Relaxed structures from a DFT study of the ligand transfer F* + TiCl4 → Cl* + TiFCl3, which hands Cl to a top Mg atom (originally bonded to 5 F) on MgF2(110)

They can include metastable forms and reference structures, such as a clean host or a free molecule. Learned potentials proposed many of the starting structures, and made any amorphous part.

A slab (Cl4F96Mg48Ti), relaxed in r2SCAN+rVV10 with the first 40 atoms held:
149
Lattice="13.0206 0 0 6.5103 12.1487 0 0 0 25" pbc="T T F"
F 0.002 -0.001 6
F 6.512 -0.001 6
F 6.512 3.036 6
F 13.023 3.036 6
F 6.512 6.074 6
F 13.022 6.073 6
F 6.512 9.111 6
F 13.022 9.111 6
Mg 6.51 1.518 7.135
Mg 13.02 1.518 7.135
Mg 6.51 4.555 7.135
Mg 13.02 4.555 7.135
Mg 6.51 7.592 7.135
Mg 13.02 7.592 7.135
Mg 6.51 10.629 7.135
Mg 13.02 10.629 7.135
F 2.028 1.517 7.167
F 4.482 1.518 7.162
F 8.538 1.517 7.167
F 10.992 1.518 7.162
F 4.481 4.555 7.162
F 8.538 4.554 7.167
F 10.992 4.554 7.162
F 15.048 4.555 7.167
F 4.481 7.592 7.162
F 8.538 7.591 7.167
F 10.992 7.591 7.162
F 15.048 7.592 7.167
F 8.538 10.629 7.167
F 10.992 10.629 7.162
F 15.048 10.629 7.167
F 17.503 10.629 7.162
Mg 3.255 -0.001 7.346
Mg 9.765 -0.001 7.346
Mg 3.255 3.036 7.346
Mg 9.765 3.036 7.346
Mg 3.255 6.074 7.346
Mg 9.765 6.073 7.346
Mg 9.765 9.11 7.346
Mg 16.275 9.111 7.346
F 13.02 3.045 8.526
F 13.02 6.064 8.526
F 6.508 9.117 8.55
F 13.018 9.112 8.546
F 6.508 12.146 8.546
F 6.508 3.037 8.55
F 6.508 6.073 8.55
F 13.018 12.141 8.55
F 3.238 3.05 9.268
F 9.785 3.053 9.271
F 9.785 6.056 9.271
F 16.258 6.06 9.268
F 9.763 9.115 9.261
F 16.281 9.116 9.261
F 9.771 12.142 9.261
F 16.273 12.142 9.261
Mg 6.51 0.003 10.537
F 1.303 1.5 10.495
Mg 3.264 1.515 10.532
F 5.214 1.511 10.521
F 7.803 1.512 10.52
Mg 9.756 1.517 10.533
F 11.72 1.5 10.499
Mg 6.51 3.036 10.537
Mg 13.021 3.004 10.458
F 5.21 4.555 10.537
F 7.808 4.555 10.544
Mg 6.51 6.073 10.537
Mg 13.021 6.106 10.458
F 5.214 7.598 10.52
F 7.803 7.598 10.52
Mg 9.756 7.593 10.533
F 11.72 7.609 10.5
F 14.323 7.61 10.495
Mg 16.284 7.594 10.531
Mg 6.51 9.107 10.536
Mg 13.02 9.125 10.526
F 7.809 10.625 10.538
Mg 9.765 10.629 10.542
F 11.721 10.634 10.542
F 14.319 10.634 10.538
Mg 16.275 10.629 10.542
F 18.232 10.624 10.541
Mg 6.51 12.134 10.525
Mg 3.256 4.555 10.587
Mg 9.766 4.555 10.605
F 11.746 4.555 10.572
F 14.3 4.555 10.573
F 3.242 0.001 11.82
F 9.775 -0.001 11.82
F 3.287 2.994 11.825
F 9.732 2.982 11.827
F 3.287 6.116 11.823
F 9.732 6.127 11.828
F 9.775 9.111 11.819
F 16.263 9.108 11.821
F 13.037 2.889 12.433
F 13.038 6.221 12.433
F 6.512 0 12.527
F 6.496 3.025 12.517
F 6.496 6.085 12.516
F 6.512 9.109 12.527
F 13.024 9.122 12.519
F 6.513 12.135 12.518
F 11.073 4.555 13.397
Mg 13.024 4.555 13.429
F 14.982 4.555 13.471
Mg 3.251 0.005 13.735
Mg 9.762 0.014 13.735
Mg 9.763 9.096 13.735
Mg 16.273 9.105 13.736
Mg 3.242 3.058 13.772
Mg 9.792 3.071 13.788
F 8.539 4.554 13.83
Mg 9.792 6.038 13.789
Mg 16.262 6.052 13.769
F 1.997 1.542 13.948
F 4.464 1.518 13.932
Mg 6.514 1.526 13.946
F 8.558 1.528 13.934
F 11.025 1.538 13.94
Mg 13.019 1.488 13.893
F 4.467 4.555 13.898
Mg 6.512 4.555 13.927
F 4.465 7.591 13.93
Mg 6.514 7.584 13.945
F 8.558 7.582 13.934
F 11.026 7.571 13.94
Mg 13.02 7.621 13.894
Mg 6.509 10.621 13.949
F 8.537 10.631 13.916
F 10.991 10.62 13.918
Mg 13.02 10.636 13.949
F 15.047 10.626 13.915
F 17.501 10.639 13.917
F 15.018 7.568 13.95
F 12.993 3.264 14.951
F 12.996 5.844 14.952
F 6.514 0.001 15.078
F 13.025 0.023 15.074
F 6.516 3.046 15.066
F 6.519 6.065 15.066
F 6.509 9.107 15.078
F 13.025 9.086 15.075
Cl 10.564 4.558 16.176
Cl 15.325 4.548 16.322
Ti 12.965 4.553 16.581
Cl 12.883 2.854 17.946
Cl 12.892 6.252 17.947

A slab (Cl4F96Mg48Ti), relaxed in r2SCAN+rVV10 with the first 40 atoms held:
149
Lattice="13.0206 0 0 6.5103 12.1487 0 0 0 25" pbc="T T F"
F 0.002 -0.001 6
F 6.512 -0.001 6
F 6.512 3.036 6
F 13.023 3.036 6
F 6.512 6.074 6
F 13.022 6.073 6
F 6.512 9.111 6
F 13.022 9.111 6
Mg 6.51 1.518 7.135
Mg 13.02 1.518 7.135
Mg 6.51 4.555 7.135
Mg 13.02 4.555 7.135
Mg 6.51 7.592 7.135
Mg 13.02 7.592 7.135
Mg 6.51 10.629 7.135
Mg 13.02 10.629 7.135
F 2.028 1.517 7.167
F 4.482 1.518 7.162
F 8.538 1.517 7.167
F 10.992 1.518 7.162
F 4.481 4.555 7.162
F 8.538 4.554 7.167
F 10.992 4.554 7.162
F 15.048 4.555 7.167
F 4.481 7.592 7.162
F 8.538 7.591 7.167
F 10.992 7.591 7.162
F 15.048 7.592 7.167
F 8.538 10.629 7.167
F 10.992 10.629 7.162
F 15.048 10.629 7.167
F 17.503 10.629 7.162
Mg 3.255 -0.001 7.346
Mg 9.765 -0.001 7.346
Mg 3.255 3.036 7.346
Mg 9.765 3.036 7.346
Mg 3.255 6.074 7.346
Mg 9.765 6.073 7.346
Mg 9.765 9.11 7.346
Mg 16.275 9.111 7.346
F 6.508 0 8.548
F 13.019 3.042 8.531
F 13.018 6.074 8.533
F 13.019 9.105 8.531
F 6.509 12.147 8.547
F 6.508 3.037 8.553
F 6.508 6.074 8.557
F 6.509 9.11 8.553
F 3.257 -0.001 9.254
F 9.767 0 9.254
F 3.254 3.051 9.263
F 9.77 3.051 9.263
F 9.78 6.074 9.276
F 16.264 6.074 9.276
F 9.77 9.095 9.263
F 16.274 9.095 9.263
Mg 6.51 0.007 10.534
F 1.302 1.506 10.502
Mg 3.26 1.519 10.523
F 5.215 1.52 10.533
F 7.807 1.52 10.531
Mg 9.761 1.519 10.523
F 11.719 1.507 10.504
Mg 6.511 3.042 10.54
Mg 13.021 3.015 10.481
F 11.729 4.548 10.539
F 14.313 4.549 10.537
F 5.213 4.557 10.545
F 7.808 4.557 10.543
Mg 13.021 6.073 10.477
F 5.213 7.59 10.546
F 7.808 7.59 10.543
F 11.73 7.598 10.541
F 14.312 7.598 10.539
Mg 6.511 9.106 10.54
Mg 13.021 9.133 10.48
F 7.807 10.628 10.53
Mg 9.761 10.629 10.522
F 11.719 10.641 10.504
F 14.323 10.641 10.501
Mg 16.281 10.629 10.522
F 18.235 10.628 10.532
Mg 6.51 12.141 10.533
Mg 3.259 4.567 10.574
Mg 9.763 4.566 10.573
Mg 6.51 6.074 10.552
Mg 9.763 7.581 10.574
Mg 16.279 7.581 10.574
F 3.255 -0.001 11.804
F 9.765 -0.001 11.804
F 3.265 3.016 11.806
F 9.754 3.016 11.807
F 9.753 9.132 11.806
F 16.288 9.133 11.806
F 3.269 6.073 11.871
F 9.751 6.072 11.871
F 13.022 2.946 12.447
F 13.022 9.205 12.446
F 6.512 -0.001 12.524
F 6.513 3.041 12.529
F 6.512 6.074 12.541
F 13.021 6.07 12.455
F 6.513 9.107 12.529
F 6.512 12.147 12.523
Mg 3.257 -0.001 13.717
Mg 9.767 -0.001 13.717
Mg 3.264 3.036 13.718
Mg 9.757 3.036 13.719
F 11.044 4.524 13.744
Mg 13.021 4.478 13.675
F 14.998 4.523 13.743
F 11.045 7.625 13.731
F 14.998 7.626 13.73
Mg 13.022 7.668 13.665
Mg 9.757 9.111 13.717
Mg 16.285 9.111 13.717
F 2.026 1.522 13.919
F 4.484 1.51 13.902
Mg 6.51 1.517 13.941
F 8.538 1.509 13.904
F 10.996 1.522 13.917
Mg 13.022 1.507 13.943
Mg 9.808 6.075 13.868
Mg 16.234 6.075 13.871
Mg 6.512 10.629 13.941
F 8.538 10.638 13.903
F 10.996 10.624 13.92
Mg 13.022 10.637 13.947
F 15.047 10.625 13.922
F 17.505 10.638 13.901
F 4.46 4.548 13.957
F 8.562 4.548 13.959
Mg 6.511 4.558 13.964
F 4.461 7.6 13.956
Mg 6.511 7.589 13.964
F 8.562 7.6 13.958
F 13.024 6.076 14.93
F 13.022 3.118 14.999
F 13.021 9.02 14.998
F 13.021 0.004 15.083
F 6.511 3.026 15.08
F 6.511 6.074 15.093
F 6.511 9.12 15.08
F 13.02 12.142 15.084
Cl 10.692 6.107 16.458
Cl 15.362 6.107 16.45
Ti 13.026 6.106 16.878
Cl 13.03 4.368 18.159
Cl 13.03 7.849 18.154

A slab (Cl4F96Mg48Ti), relaxed in r2SCAN+rVV10 with the first 40 atoms held:
149
Lattice="13.0206 0 0 6.5103 12.1487 0 0 0 25" pbc="T T F"
F 0.002 -0.001 6
F 6.512 -0.001 6
F 6.512 3.036 6
F 13.023 3.036 6
F 6.512 6.074 6
F 13.022 6.073 6
F 6.512 9.111 6
F 13.022 9.111 6
Mg 6.51 1.518 7.135
Mg 13.02 1.518 7.135
Mg 6.51 4.555 7.135
Mg 13.02 4.555 7.135
Mg 6.51 7.592 7.135
Mg 13.02 7.592 7.135
Mg 6.51 10.629 7.135
Mg 13.02 10.629 7.135
F 2.028 1.517 7.167
F 4.482 1.518 7.162
F 8.538 1.517 7.167
F 10.992 1.518 7.162
F 4.481 4.555 7.162
F 8.538 4.554 7.167
F 10.992 4.554 7.162
F 15.048 4.555 7.167
F 4.481 7.592 7.162
F 8.538 7.591 7.167
F 10.992 7.591 7.162
F 15.048 7.592 7.167
F 8.538 10.629 7.167
F 10.992 10.629 7.162
F 15.048 10.629 7.167
F 17.503 10.629 7.162
Mg 3.255 -0.001 7.346
Mg 9.765 -0.001 7.346
Mg 3.255 3.036 7.346
Mg 9.765 3.036 7.346
Mg 3.255 6.074 7.346
Mg 9.765 6.073 7.346
Mg 9.765 9.11 7.346
Mg 16.275 9.111 7.346
F 13.023 0.009 8.533
F 13.023 3.027 8.533
F 6.515 6.075 8.549
F 13.025 6.07 8.545
F 6.516 9.114 8.545
F 13.026 9.109 8.549
F 6.514 0 8.551
F 6.514 3.036 8.551
F 3.224 0.013 9.276
F 9.769 0.006 9.262
F 3.224 3.022 9.276
F 9.769 3.03 9.262
F 9.75 6.072 9.258
F 16.261 6.066 9.259
F 9.751 9.118 9.259
F 16.26 9.112 9.257
Mg 6.499 0.001 10.539
F 5.209 1.518 10.53
F 7.807 1.518 10.542
Mg 9.756 1.518 10.544
F 11.725 1.518 10.548
Mg 6.5 3.035 10.54
Mg 13.012 3.06 10.475
F 5.21 4.555 10.517
F 7.804 4.555 10.541
Mg 9.755 4.556 10.531
F 11.712 4.563 10.486
F 14.308 4.564 10.542
Mg 6.5 6.07 10.535
Mg 13.011 6.086 10.524
F 5.207 7.591 10.5
F 7.804 7.588 10.549
Mg 9.762 7.589 10.527
F 11.717 7.594 10.501
F 14.314 7.597 10.549
Mg 16.273 7.595 10.527
Mg 6.501 9.098 10.524
Mg 13.011 9.115 10.535
F 7.798 10.62 10.541
F 11.72 10.63 10.517
F 14.315 10.629 10.541
Mg 16.265 10.628 10.531
F 18.222 10.62 10.485
Mg 6.501 12.125 10.474
F 1.268 1.518 10.603
Mg 3.252 1.518 10.605
Mg 3.254 4.548 10.558
Mg 9.764 10.636 10.558
F 9.767 3.046 11.815
F 3.281 3.058 11.846
F 3.281 6.099 11.797
F 9.791 6.065 11.815
F 9.791 9.085 11.797
F 16.302 9.12 11.815
F 9.791 12.126 11.846
F 16.278 12.138 11.814
F 6.506 3.04 12.52
F 12.915 3.128 12.464
F 6.479 6.081 12.519
F 12.936 6.091 12.51
F 6.427 9.093 12.509
F 12.99 9.104 12.519
F 13.015 12.144 12.52
F 19.424 12.056 12.463
Mg 12.967 1.517 13.534
F 1.934 1.518 13.614
Mg 9.72 0.002 13.733
Mg 9.719 3.033 13.733
F 14.98 4.598 13.7
Mg 9.763 6.067 13.731
Mg 16.262 6.08 13.708
Mg 9.751 9.105 13.708
Mg 16.273 9.118 13.732
F 8.47 10.586 13.701
F 11.001 1.518 13.782
Mg 3.218 3.046 13.826
Mg 9.729 12.139 13.827
F 4.449 1.518 13.892
Mg 6.46 1.518 13.947
F 8.526 1.518 13.923
F 4.457 4.585 13.915
Mg 6.48 4.559 13.939
F 8.53 4.567 13.885
Mg 13.018 4.58 13.883
F 4.469 7.605 13.946
Mg 6.497 7.591 13.945
F 8.523 7.587 13.875
F 10.98 7.579 13.946
Mg 13.008 7.593 13.945
F 15.033 7.597 13.875
Mg 6.508 10.604 13.882
F 10.968 10.6 13.916
Mg 12.991 10.625 13.939
F 15.04 10.618 13.885
F 11 4.509 13.983
F 17.511 10.675 13.983
F 0.151 0.209 15.005
F 13.169 2.824 15.008
F 6.517 3.043 15.065
F 13.039 6.04 15.067
F 6.525 6.079 15.075
F 6.528 9.145 15.066
F 13.035 9.105 15.075
F 13.027 12.141 15.065
Cl 2.594 3.141 16.284
Cl 9.104 12.043 16.287
Ti 0.881 1.517 16.49
Cl 11.659 1.508 16.987
Cl 1.246 1.522 18.653

A slab (Cl4F96Mg48Ti), relaxed in r2SCAN+rVV10 with the first 40 atoms held:
149
Lattice="13.0206 0 0 6.5103 12.1487 0 0 0 25" pbc="T T F"
F 0.002 -0.001 6
F 6.512 -0.001 6
F 6.512 3.036 6
F 13.023 3.036 6
F 6.512 6.074 6
F 13.022 6.073 6
F 6.512 9.111 6
F 13.022 9.111 6
Mg 6.51 1.518 7.135
Mg 13.02 1.518 7.135
Mg 6.51 4.555 7.135
Mg 13.02 4.555 7.135
Mg 6.51 7.592 7.135
Mg 13.02 7.592 7.135
Mg 6.51 10.629 7.135
Mg 13.02 10.629 7.135
F 2.028 1.517 7.167
F 4.482 1.518 7.162
F 8.538 1.517 7.167
F 10.992 1.518 7.162
F 4.481 4.555 7.162
F 8.538 4.554 7.167
F 10.992 4.554 7.162
F 15.048 4.555 7.167
F 4.481 7.592 7.162
F 8.538 7.591 7.167
F 10.992 7.591 7.162
F 15.048 7.592 7.167
F 8.538 10.629 7.167
F 10.992 10.629 7.162
F 15.048 10.629 7.167
F 17.503 10.629 7.162
Mg 3.255 -0.001 7.346
Mg 9.765 -0.001 7.346
Mg 3.255 3.036 7.346
Mg 9.765 3.036 7.346
Mg 3.255 6.074 7.346
Mg 9.765 6.073 7.346
Mg 9.765 9.11 7.346
Mg 16.275 9.111 7.346
F 6.508 0.003 8.544
F 13.019 0 8.542
F 6.508 3.042 8.544
F 13.019 3.038 8.55
F 6.508 6.066 8.53
F 6.508 9.108 8.528
F 13.018 6.073 8.555
F 13.019 9.112 8.55
F 9.757 -0.001 9.254
F 3.274 3.055 9.265
F 9.75 3.055 9.265
F 3.276 6.067 9.278
F 9.748 6.067 9.278
F 9.768 9.096 9.262
F 16.276 9.097 9.262
F 9.777 12.147 9.254
Mg 13.021 0.009 10.524
F 1.297 1.519 10.516
Mg 3.251 1.518 10.519
F 5.214 1.509 10.53
F 7.806 1.509 10.527
Mg 9.771 1.518 10.52
F 11.724 1.52 10.519
Mg 6.51 3.016 10.501
Mg 13.021 3.041 10.536
F 11.722 4.556 10.543
F 14.32 4.556 10.54
Mg 6.51 6.089 10.467
F 5.215 7.606 10.516
F 7.806 7.606 10.513
F 11.723 7.587 10.539
F 14.318 7.587 10.536
Mg 6.511 9.134 10.48
Mg 13.021 9.099 10.537
F 7.813 10.644 10.498
Mg 9.769 10.625 10.524
F 11.724 10.621 10.526
F 14.317 10.622 10.524
Mg 16.273 10.625 10.524
F 18.229 10.644 10.5
Mg 13.021 12.131 10.516
F 5.227 4.547 10.573
F 7.795 4.548 10.57
Mg 3.254 4.569 10.589
Mg 9.768 4.569 10.588
Mg 13.021 6.071 10.55
Mg 9.77 7.58 10.573
Mg 16.272 7.58 10.573
F 3.231 3.005 11.804
F 9.788 3.006 11.804
F 9.772 9.126 11.809
F 16.268 9.127 11.809
F 9.769 12.147 11.8
F 16.272 12.147 11.799
F 9.779 6.086 11.877
F 16.262 6.086 11.878
F 6.512 6.147 12.431
F 6.513 9.202 12.441
F 13.022 0.018 12.509
F 6.513 2.94 12.525
F 13.023 3.037 12.522
F 13.022 6.068 12.536
F 13.023 9.092 12.526
F 13.022 12.11 12.5
F 4.551 4.515 13.637
F 8.472 4.516 13.639
Mg 6.511 4.574 13.612
Mg 3.253 3.036 13.718
Mg 9.77 3.036 13.718
Mg 6.511 7.708 13.728
Mg 9.773 9.106 13.724
Mg 16.27 9.106 13.724
Mg 9.767 12.144 13.713
Mg 16.277 12.144 13.713
F 4.529 7.625 13.8
F 8.494 7.624 13.801
Mg 6.512 1.427 13.87
F 2.04 1.51 13.907
F 4.505 1.516 13.887
F 8.517 1.516 13.889
F 10.983 1.51 13.906
Mg 13.022 1.53 13.936
F 10.966 4.54 13.941
F 15.076 4.54 13.943
Mg 3.306 6.062 13.895
Mg 9.717 6.062 13.893
F 8.539 10.632 13.895
F 10.997 10.631 13.898
Mg 13.021 10.588 13.935
F 15.046 10.632 13.899
F 17.504 10.631 13.895
Mg 6.511 10.671 13.917
Mg 13.022 4.555 13.958
F 10.972 7.591 13.959
Mg 13.022 7.57 13.964
F 15.072 7.591 13.96
F 6.511 6.109 14.899
F 6.511 9.107 14.991
F 13.022 0.012 15.069
F 13.02 3.03 15.076
F 13.021 6.06 15.092
F 13.021 9.098 15.084
F 13.021 12.124 15.056
Cl 6.509 3.211 15.65
Cl 4.149 5.658 16.43
Cl 8.869 5.657 16.435
Ti 6.51 5.685 16.849
Cl 6.508 7.65 17.761
F 6.507 4.66 18.25
